At the PBEsol ΔSCF on r2SCAN+rVV10 geometries level, an F atom (in F4W; bonded to W, and to W of the surface; F-W 1.98 Å, F-surface W 2.27 Å; one of 2 alike) of the adsorbed product of the step WF5* → WF4* + F* (earlier: WF6 dissociates at its bond to F) on bare W(110) surface (surface coverage 0.88 nm⁻²) (remark: not checked against measurements; the product may have lower forms) shows a ΔBE(F 1s) vs. F bonded to W in WF6(g) (adsorbate-free surface work function Φ added) of -3.46 eV.

At the r2SCAN ΔSCF on r2SCAN+rVV10 geometries level, an F atom (in ClF2; bonded to Cl; F-Cl 1.65 Å) of reacted ClF3 (split into ClF2 (on O) and F (on Hf)) on fluorinated monoclinic HfO2(001), with 7.6 bridging F per nm² (coverage 0.95 per nm²) (remark: not checked against measurements; one of several forms of this termination; the surface is metastable, as it has a lower form; other products may be lower; less sure, as electrons probably drifted into a level that the hole pulls down) shows a F 1s core-level shift vs. the mean of the 3 F atoms bonded to Cl in gas-phase ClF3 of -0.59 eV and a final-state (screening) contribution to the F 1s binding-energy shift relative to F bonded to Cl in gaseous ClF3, averaged over 3 such atoms of -1.75 eV.

At the r2SCAN ΔSCF level, a Ca-on-Ga substitution adjacent to a F-on-N substitution in wurtzite GaN (charge -1, atom: F with 2 Ga at 1.88 to 2.11 Å and 1 Ca at 2.14 Å, part of the defect) (remark: such values missed their lab check, which had only other elements) shows a F 1s core-level shift with respect to F_N in the +2 charge state of -2.38 eV, a F 1s initial-state CLS vs. F_N (q = +2) of -2.76 eV and a final-state component of the F 1s CLS (vs. F_N with q = +2) of 0.38 eV.

According to PBEsol ΔSCF on r2SCAN+rVV10 geometries, an F atom (bonded to C of the surface) of reacted F2 (split into CH3F (with CH3 from the slab, with no bond to the surface) and F (on Si)) on Si(111) surface with each topmost Si atom capped by one CH3 (surface coverage 0.87 nm⁻²) (remark: not checked against measurements; other products may be lower) has a F 1s core-level shift (CLS) from F bonded to F in the free F2 molecule of -5.60 eV.

At the r2SCAN ΔSCF on r2SCAN+rVV10 geometries level, an F atom (bonded to C; one of 3 alike) of intact adsorbed hexafluorobutadiene on bare Mo(110) (coverage 0.89 per nm²) (remark: not checked against measurements; at best metastable, as a reacted form is lower) shows a ΔE_B(F 1s) + Φ(adsorbate-free surface), relative to the average over 3 F bonded to C in gaseous C4F6 of -3.78 eV, an initial-state part of the F 1s shift (relative to F bonded to C in gaseous C4F6, a mean over 3 such atoms, after adding the adsorbate-free surface's work function) of -1.13 eV and a final-state (screening) part of the F 1s shift (relative to F bonded to C in gaseous C4F6, a mean over 3 such atoms, after adding the adsorbate-free surface's work function) of -2.65 eV.

At the RPBE ΔSCF on r2SCAN+rVV10 geometries level, an F atom (in C4F5; bonded to C; one of 4 alike) of reacted hexafluorobutadiene (split into C4F5 (on Ti) and F (on Ti)) on bare TiN(100) (coverage 0.86 per nm²) (remark: not checked against measurements; other products may be lower; the hole is probably overscreened in this small cell; a charge-transfer final state, so the main line may lie higher) shows an E_B(F 1s) plus adsorbate-free surface work function, minus E_B of F bonded to C in gaseous C4F6 (F–C 1.31 Å) of -3.40 eV.

According to r2SCAN ΔSCF on r2SCAN+rVV10 geometries, an F atom (in F5W; bonded to W; F-W 1.89 Å; one of 4 alike) of the adsorbed product of the step WF6 → WF5* + F* on clean GaAs(110) (surface coverage 0.74 nm⁻²) (remark: not checked against measurements; the product may have lower forms; less sure, as electrons probably drifted into a level that the hole pulls down) has an E_B(F 1s) − E_B(F 1s, F bonded to W in WF6 gas) of -3.24 eV and a core-hole screening part of the F 1s CLS relative to F bonded to W in an isolated WF6 molecule of -2.65 eV.

At the PBEsol ΔSCF on r2SCAN+rVV10 geometries level, an F atom (in C5HF6O2, which has no bond to the surface; bonded to C; one of 6 alike) of reacted hexafluoroacetylacetone (enol) (split into C5HF6O2 (with no bond to the surface) and H (on O)) on hydroxylated α-Al2O3(0001) (15.3 bridging OH/nm²) (surface coverage 0.73 nm⁻²) (remark: not checked against measurements; other products may be lower) shows a F 1s binding energy shift with respect to F bonded to C in Hhfac vapor, average of 6 like atoms of -1.98 eV.

According to r2SCAN ΔSCF on r2SCAN+rVV10 geometries, an F atom (bonded to Ge of the surface; 0.7 Å above the adsorbate-free surface's top heavy atom) of reacted ClF3 (split into ClF (on H) and 2 × F (on Ge)) on dimerized Ge(100) (2×1) with a monolayer of H, one on each dimer atom (surface coverage 0.78 nm⁻²) (remark: not checked against measurements; other products may be lower) has a F 1s core-level shift vs. the mean of the 3 F atoms bonded to Cl in gas-phase ClF3 of -4.06 eV, a F 1s initial-state CLS relative to the F bonded to Cl in the free ClF3 molecule, mean of 3 such atoms of -1.95 eV and a final-state (screening) contribution to the F 1s binding-energy shift relative to F bonded to Cl in gaseous ClF3, averaged over 3 such atoms of -2.11 eV.

According to PBEsol ΔSCF on r2SCAN+rVV10 geometries, an F atom (in F5W; bonded to W, and to La of the surface) of the adsorbed product of the step O-H* + WF6 → O-WF5* + HF on hydroxylated hexagonal La2O3(0001) (10.0 OH/nm²) (surface coverage 0.83 nm⁻²) (remark: not checked against measurements; one of several forms of this termination; the surface is metastable, as it has a lower form; the product may have lower forms; a little less sure, as it converged slowly) has an E_B(F 1s) − E_B(F 1s, F bonded to W in WF6 gas) of -5.68 eV.

According to r2SCAN ΔSCF on r2SCAN+rVV10 geometries, an F atom (bonded to Al and Ni of the surface; one of 2 alike) of reacted SF4 (split into S (on Al and Ni), 2 × F (on Al and Ni) and 2 × F (on Al)) on clean NiAl(110) (surface coverage 1.08 nm⁻²) (remark: not checked against measurements; other products may be lower) has a ΔE_B(F 1s) + Φ(adsorbate-free surface), relative to the average over 4 F bonded to S in gaseous SF4 of -4.94 eV, an initial-state part of the F 1s shift (relative to F bonded to S in gaseous SF4, a mean over 4 such atoms, after adding the adsorbate-free surface's work function) of -1.84 eV and a final-state (screening) part of the F 1s shift (relative to F bonded to S in gaseous SF4, a mean over 4 such atoms, after adding the adsorbate-free surface's work function) of -3.10 eV.

According to RPBE ΔSCF on r2SCAN+rVV10 geometries, an F atom (in F5W; bonded to W, and to Ru of the surface; one of 2 alike) of the adsorbed product of the step WF6 → WF5* + F* on (0001) face of ruthenium with 25% of its hcp hollows filled by oxygen in a 2×2 superstructure (surface coverage 0.99 nm⁻²) (remark: not checked against measurements; the product may have lower forms) has a ΔBE(F 1s) vs. F bonded to W in WF6(g) (adsorbate-free surface work function Φ added) of -3.52 eV.

According to PBEsol ΔSCF on r2SCAN geometries, a F-on-O substitution adjacent to a La-on-Zr substitution in monoclinic O2Zr in P21/c (charge 0, on the O site with 3 Zr at 2.05 to 2.16 Å, atom: F with 2 Zr at 2.19 Å, 1 La at 2.46 Å and 6 O at 2.65 to 2.78 Å, part of the defect) (remark: such values missed their lab check, which had only other elements) has a F 1s core-level shift with respect to F_O in the +1 charge state of -0.44 eV.

At the r2SCAN ΔSCF on r2SCAN+rVV10 geometries level, an F atom (bonded to 3 Ta of the surface; one of 4 alike) of reacted hexafluorobutadiene (split into 4 × F (on Ta) and C4F2 (on Ta)) on bare Ta(110) (coverage 0.81 per nm²) (remark: not checked against measurements; other products may be lower) shows a core-level F 1s binding-energy shift (relative to F bonded to C in gaseous C4F6, a weighted mean over 6 such atoms, after adding the adsorbate-free surface's work function) of -4.31 eV, an initial-state part of the F 1s shift (relative to F bonded to C in gaseous C4F6, a weighted mean over 6 such atoms, after adding the adsorbate-free surface's work function) of -0.56 eV and a final-state (screening) part of the F 1s shift (relative to F bonded to C in gaseous C4F6, a weighted mean over 6 such atoms, after adding the adsorbate-free surface's work function) of -3.75 eV.

At the r2SCAN ΔSCF level, a F-on-O substitution adjacent to an Y-on-Ge substitution in quartz-type GeO2 (charge 0, atom: F with 1 Ge at 1.82 Å and 1 Y at 2.21 Å, part of the defect) (remark: such values missed their lab check, which had only other elements) shows a F 1s core-level shift with respect to F_O in the +1 charge state of -1.31 eV, a F 1s initial-state CLS vs. F_O (q = +1) of -1.59 eV and a final-state component of the F 1s CLS (vs. F_O with q = +1) of 0.28 eV.

At the PBEsol ΔSCF on r2SCAN+rVV10 geometries level, an F atom (bonded to Mo; F-Mo 1.86 Å) of intact adsorbed MoF6 on OH-terminated β-Ga2O3(010) with 5.8 terminal and 5.8 bridging hydroxyls per nm² (surface coverage 0.73 nm⁻²) (remark: not checked against measurements; at best metastable, as a reacted form is lower; a bond of the surface opens; less sure, as electrons probably drifted into a level that the hole pulls down) shows an E_B(F 1s) − E_B(F 1s, F bonded to Mo in MoF6 gas) of -3.17 eV.

According to r2SCAN ΔSCF on r2SCAN+rVV10 geometries, an F atom (bonded to Ti of the surface) of reacted F2 (split into 2 × F (on Ti)) on chlorinated rutile TiO2(110), with 2.6 terminal Cl and 2.6 bridging Cl per nm² (surface coverage 0.87 nm⁻²) (remark: not checked against measurements; other products may be lower) has a F 1s core-level shift (CLS) from F bonded to F in the free F2 molecule of -6.31 eV, an initial-state F 1s CLS vs F bonded to F in F2(g) of -2.45 eV and a final-state relaxation contribution to the F 1s chemical shift referenced to F bonded to F in the free F2 molecule of -3.86 eV.

At the PBEsol ΔSCF on r2SCAN+rVV10 geometries level, an F atom (bonded to C, and to Ir of the surface) of intact adsorbed CF3 on Ir(111) with a quarter monolayer of O adsorbed at fcc hollows in a (2×2) pattern (surface coverage 0.98 nm⁻²) (remark: not checked against measurements; a bond of the surface opens) shows a ΔBE(F 1s) vs. F bonded to H in HF(g) (adsorbate-free surface work function Φ added) of -3.23 eV.

According to r2SCAN ΔSCF on r2SCAN+rVV10 geometries, an F atom (bonded to 3 Zn of the surface) of reacted F2 (split into 2 × F (on Zn)) on ZnO(10-10) (wurtzite), fluorinated, 11.9 F per square nanometre (surface coverage 0.75 nm⁻²) (remark: not checked against measurements; the surface is metastable, as it has a lower form; other products may be lower) has a F 1s core-level shift (CLS) from F bonded to F in the free F2 molecule of -4.81 eV, an initial-state F 1s CLS vs F bonded to F in F2(g) of -1.73 eV and a final-state relaxation contribution to the F 1s chemical shift referenced to F bonded to F in the free F2 molecule of -3.08 eV.

At the PBEsol ΔSCF on r2SCAN+rVV10 geometries level, an F atom (in F4HO2W; bonded to W; accepting 2 H bonds from O; one of 4 alike) of the adsorbed product of the step O-WF5* + H2O2 → O-WF4(OOH)* + HF (earlier: WF6 binds at O-H and loses F as HF) on SiO2(101) (α-cristobalite, single SiOH: 4.9 nm⁻²) (surface coverage 0.61 nm⁻²) (remark: not checked against measurements; the product may have lower forms) shows an E_B(F 1s) − E_B(F 1s, F bonded to W in WF6 gas) of -2.03 eV.

At the r2SCAN ΔSCF level, a F-on-O substitution adjacent to a Na-on-Sn substitution in α-OSn (charge 0, atom: F with 1 Na at 2.22 Å, 3 Sn at 2.33 to 2.39 Å and 4 O at 2.62 to 2.77 Å, part of the defect) (remark: such values missed their lab check, which had only other elements) shows a F 1s core-level shift with respect to F_O in the +1 charge state of -0.36 eV, a F 1s initial-state CLS vs. F_O (q = +1) of -0.56 eV and a final-state component of the F 1s CLS (vs. F_O with q = +1) of 0.20 eV.

According to r2SCAN ΔSCF on r2SCAN+rVV10 geometries, an F atom (bonded to C; one of 6 alike) of intact adsorbed hexafluoroacetylacetone (enol) on bare Si0.5Ge0.5(100) in the p(2×2) buckled-dimer reconstruction (surface coverage 0.82 nm⁻²) (remark: not checked against measurements; one random arrangement of the alloy) has a F 1s binding energy shift with respect to F bonded to C in Hhfac vapor, average of 6 like atoms of -1.56 eV, an initial-state part of the F 1s shift (relative to F bonded to C in gaseous Hhfac, a mean over 6 such atoms) of -0.34 eV and a final-state (screening) part of the F 1s shift (relative to F bonded to C in gaseous Hhfac, a mean over 6 such atoms) of -1.22 eV.

At the r2SCAN ΔSCF level, a La-on-Ca substitution adjacent to the F self-interstitial in CaF2 in Fm-3m (charge 0, atom: F with 3 Ca at 2.38 to 2.42 Å and 1 La at 2.46 Å, 2.5 Å from the defect) (remark: such values missed their lab check, which had only other elements) shows a ΔBE(F 1s) vs. defect-free bulk of 0.28 eV, an initial-state contribution to the F 1s core-level shift relative to the perfect crystal of 0.43 eV and a final-state contribution to the F 1s core-level shift relative to the perfect crystal of -0.15 eV.

According to PBEsol ΔSCF on r2SCAN geometries, an Al-on-Si substitution adjacent to a F-on-C substitution in 4H-CSi in P63mc (4H polytype, charge +2, on the C site with 4 Si at 1.89 Å and the Si site with 4 C at 1.89 to 1.90 Å, atom: F with 2 Si at 1.89 to 2.35 Å and 1 Al at 2.02 Å, part of the defect) (remark: such values missed their lab check, which had only other elements) has a F 1s core-level shift with respect to F_C in the +1 charge state of 0.62 eV.